Simulation summary

## SbI3 (0001) on cubic C (111)
r²SCAN+rVV10 with HSE06 band edges results
valence-band offset (SbI3 minus C): 0.60 eV
conduction-band offset (SbI3 minus C): -2.52 eV

## CdZnTe2 (100) [zincblende (110)] on CdTe (110)
r²SCAN+rVV10 with HSE06 band edges results
remark: not checked against measurements
valence-band offset (CdZnTe2 minus CdTe): 0.08 eV
conduction-band offset (CdZnTe2 minus CdTe): 0.32 eV

## PtS2 (0001) on rhombohedral InSe (0001)
r²SCAN+rVV10 with HSE06 band edges results
valence-band offset (PtS2 minus InSe): -0.20 eV
conduction-band offset (PtS2 minus InSe): -0.12 eV

## P21/c Bi2O3(010) on Pm-3m LaAlO3(110)
r²SCAN+rVV10 with HSE06 band edges results
valence-band offset (Bi2O3 minus LaAlO3): 0.62 eV

## cubic GeTe (110) on Pr2O2Te (103)
r²SCAN+rVV10 with HSE06 band edges results
remark: 4f levels left out
valence-band offset (GeTe minus Pr2O2Te): 0.58 eV
conduction-band offset (GeTe minus Pr2O2Te): -1.39 eV

## LaN (100) on TiNiSn (100)
r²SCAN+rVV10 with HSE06 band edges results
valence-band offset (LaN minus TiNiSn): -0.26 eV
conduction-band offset (LaN minus TiNiSn): -0.22 eV

## rhombohedral GeTe (11-20) on cubic ZnS (110)
r²SCAN+rVV10 with HSE06 band edges results
valence-band offset (GeTe minus ZnS): 1.72 eV
conduction-band offset (GeTe minus ZnS): -0.98 eV

## CdSnAs2 (100) on InGaAs2 (001) [zincblende (100)], lattice match 4
r²SCAN+rVV10 with dielectric-dependent hybrid r²SCAN band edges results
remark: not checked against measurements
valence-band offset (CdSnAs2 minus InGaAs2): 0.01 eV
conduction-band offset (CdSnAs2 minus InGaAs2): -0.39 eV

## AgGaSe2 (103) on CuInSe2 (103), lattice match 2
r²SCAN+rVV10 with dielectric-dependent hybrid r²SCAN band edges results
remark: not checked against measurements
valence-band offset (AgGaSe2 minus CuInSe2): -0.46 eV
conduction-band offset (AgGaSe2 minus CuInSe2): 0.37 eV

## LiO (10-12) on InGaSb2 (112) [zincblende (110)]
r²SCAN+rVV10 with HSE06 band edges results
valence-band offset (LiO minus InGaSb2): -2.44 eV
conduction-band offset (LiO minus InGaSb2): 1.81 eV

## Sc2Se3 (001) on Zn3P2 (100)
r²SCAN+rVV10 with HSE06 band edges results
valence-band offset (Sc2Se3 minus Zn3P2): -0.81 eV
conduction-band offset (Sc2Se3 minus Zn3P2): -0.73 eV

## InP (110) on ZnSnAs2 (110)
r²SCAN+rVV10 with dielectric-dependent hybrid r²SCAN band edges results
remark: not checked against measurements
valence-band offset (InP minus ZnSnAs2): -0.54 eV
conduction-band offset (InP minus ZnSnAs2): 0.37 eV

## Lu2O3 (110) on cubic LaAlO3 (110)
r²SCAN+rVV10 with HSE06 band edges results
valence-band offset (Lu2O3 minus LaAlO3): 0.29 eV
conduction-band offset (Lu2O3 minus LaAlO3): 1.14 eV

## Ag2O3 (010) on In2S3 (001)
r²SCAN+rVV10 with HSE06 band edges results
valence-band offset (Ag2O3 minus In2S3): -0.49 eV
conduction-band offset (Ag2O3 minus In2S3): -0.72 eV

## Pnma BaSi2O5(100) on I-42m Ag2BaGeS4(100)
r²SCAN+rVV10 with HSE06 band edges results
valence-band offset (BaSi2O5 minus Ag2BaGeS4): -0.90 eV
conduction-band offset (BaSi2O5 minus Ag2BaGeS4): 4.16 eV

## CaPtF6 (01-12) on Xe (111)
r²SCAN+rVV10 with HSE06 band edges results
valence-band offset (CaPtF6 minus Xe): -1.10 eV
conduction-band offset (CaPtF6 minus Xe): -3.43 eV